According to r2SCAN meta-GGA, CaMg6ZnO8 (P4/mmm) has an average vibrational frequency of the calcium atoms of 326 cm⁻¹, an average vibrational frequency of the magnesium atoms of 320 cm⁻¹, an average vibrational frequency of the zinc atoms of 166 cm⁻¹ and an average vibrational frequency of the oxygen atoms of 411 cm⁻¹.